{"formula": "Sc2TiNbO7", "sg": "Cm", "xc": "r2SCAN", "energy of formation [eV/atom]": -3.35}
{"formula": "CaLiAl", "sg": "P-62m", "xc": "TM", "remark": "doubtful: it includes the strain energy of another functional's geometry", "energy of formation [eV/atom]": 0.00}
{"formula": "HfNbZn6", "sg": "P4/mmm", "xc": "optB88-vdW", "energy of formation [eV/atom]": -0.27}
{"formula": "PdNiIn2", "sg": "Fm-3m", "xc": "AM05", "remark": "doubtful: it includes the strain energy of another functional's geometry", "energy of formation [eV/atom]": -0.26}
{"formula": "SrNbO3", "sg": "R-3c", "xc": "AM05", "energy of formation [eV/atom]": -2.94}
{"formula": "YNi2GeP", "sg": "I4mm", "xc": "rSCAN", "remark": "doubtful: it includes the strain energy of another functional's geometry", "energy of formation [eV/atom]": -0.93}
{"formula": "In5P2AsSb2", "sg": "R3m", "xc": "r²SCAN+D4", "remark": "doubtful: it includes the strain energy of another functional's geometry", "energy of formation [eV/atom]": -0.26}
{"formula": "ordered Sn0.5Ge0.5Te2", "sg": "P-42c", "xc": "optB88-vdW", "remark": "doubtful: it includes the strain energy of another functional's geometry", "energy of formation [eV/atom]": -0.01}
{"formula": "Cs3OI", "sg": "Pm-3m", "xc": "LDA", "energy of formation [eV/atom]": -1.49}
{"formula": "SrLaAgSn", "sg": "F-43m", "xc": "vdW-DF-cx", "energy of formation [eV/atom]": -0.57}
{"formula": "Ti6RuTe2", "sg": "P-62m", "xc": "PBEsol", "energy of formation [eV/atom]": -0.48}
{"formula": "BaAu5Zn", "sg": "I-4m2", "xc": "PBEsol", "energy of formation [eV/atom]": -0.37}
{"formula": "Mo2AuC", "sg": "P63/mmc", "xc": "PET-OMAD-S (machine-learned potential)", "energy of formation [eV/atom]": -0.08}
{"formula": "MgYCuZn", "sg": "F-43m", "xc": "WC", "energy of formation [eV/atom]": -0.27}
{"formula": "Al5P4Sb", "sg": "R3m", "xc": "PBEsol", "energy of formation [eV/atom]": -0.43}
{"formula": "HgSiSe", "sg": "Pmn21", "xc": "r2SCAN", "energy of formation [eV/atom]": 0.05}
{"formula": "Al5PAs3Sb", "sg": "Imm2", "xc": "PET-MAD-S 1.6+D3(BJ) (machine-learned potential)", "energy of formation [eV/atom]": -0.52}
{"formula": "Al3GaN2P2", "sg": "Cmm2", "xc": "r2SCAN", "energy of formation [eV/atom]": -0.74}
{"formula": "BaMg2S3", "sg": "Immm", "xc": "SevenNet-l3i5 (machine-learned potential)", "energy of formation [eV/atom]": -1.63}
{"formula": "CsAgSn2O3", "sg": "C2", "xc": "LDA", "remark": "doubtful: it includes the strain energy of another functional's geometry", "energy of formation [eV/atom]": -1.05}
{"formula": "BeMg3Te2S2", "sg": "Cm", "xc": "SevenNet-l3i5 (machine-learned potential)", "energy of formation [eV/atom]": -0.94}
{"formula": "Li2SnPbBr6", "sg": "Pm", "xc": "r2SCAN", "energy of formation [eV/atom]": -1.35}
{"formula": "Au2CdPbS2Se2", "sg": "Fmm2", "xc": "HSE06", "energy of formation [eV/atom]": -0.18}
{"formula": "CaHfCu2", "sg": "P4/mmm", "xc": "PBEsol", "energy of formation [eV/atom]": -0.07}
{"formula": "Ca2Co3Au", "sg": "R-3m", "xc": "MACE-MPA-0 (machine-learned potential)", "energy of formation [eV/atom]": -0.07}
{"formula": "La2ScRhZn2", "sg": "I4/mmm", "xc": "PET-MAD-S 1.6 (machine-learned potential)", "energy of formation [eV/atom]": -0.45}
{"formula": "V6Sn2O", "sg": "P-3m1", "xc": "HSE06", "remark": "doubtful: it includes the strain energy of another functional's geometry", "energy of formation [eV/atom]": -0.60}
{"formula": "Nb2Mo3N5", "sg": "P-6m2", "xc": "optB88-vdW", "remark": "doubtful: it includes the strain energy of another functional's geometry", "energy of formation [eV/atom]": -0.82}
{"formula": "Ca4NBiTe", "sg": "Cmcm", "xc": "vdW-DF-cx", "remark": "doubtful: it includes the strain energy of another functional's geometry", "energy of formation [eV/atom]": -1.29}
{"formula": "CsAuMnTe2", "sg": "Cmme", "xc": "r2SCAN", "remark": "not the ground state", "energy of formation [eV/atom]": -0.75}
{"formula": "CdGeTeO6", "sg": "P312", "xc": "SevenNet-l3i5 (machine-learned potential)", "energy of formation [eV/atom]": -1.28}
{"formula": "CaLa2SiO6", "sg": "R-3", "xc": "MACE-MPA-0 (machine-learned potential)", "energy of formation [eV/atom]": -3.28}